Computed values

Crystal, Space group, Case, Functional, Result, measured
InGa2Sb3N6, Amm2, -, r²SCAN, N(E) within ~0.4 eV of EF 0.150 states/eV per atom, -
Mo3Sb7, Im-3m, uniaxially strained by +2% along [001], GGA-PBEsol, N(E) within ~0.4 eV of EF 0.827 states/eV per atom; E(ε) − E(0) 3.249 meV atom⁻¹; tension-positive uniaxial stress 2.426 GPa, -
Hf2ZrNi4Si4, Immm, -1% uniaxial strain along [001], MACE-MPA-0 (machine-learned potential), E(ε) − E(0) 1.440 meV atom⁻¹; tension-positive uniaxial stress -3.268 GPa, -
Ba2MgBi2, Cmc21, -1.6% uniaxial strain along [010], GGA-PBEsol, conduction-band effective mass 0.09 m0, -
cubic perovskite CaRbH3, -, +1.6% isotropic strain within the (001) plane, HSE, crystal density 2.239 g/cm3; nearest-neighbor distance averaged over all atoms 2.465 angstrom; smallest first-neighbour distance of rubidium 3.219 angstrom; largest Rb–ligand distance in the first coordination shell 3.255 angstrom; ε⊥ (normal to the (001) plane) -0.645 %, -
HfPd2In, P4/mmm, -, r²SCAN, crystal density 11.60 g/cm3; nearest-neighbor distance averaged over all atoms 2.831 angstrom; lattice constant a 3.367 angstrom; c-axis length 6.391 angstrom; average nearest-neighbor distance at the 14-coordinate Hf site 3.014 angstrom, -
ZnS, P3m1, -, GGA-PBEsol, calculated band-gap energy 2.10 eV, ZnS (phase not stated): band gap = 3.54 eV (bulk)
C2Si3, Imma, at a pressure of 4.5 GPa, GGA-PBEsol, volume per atom 11.7 Å³ per atom, -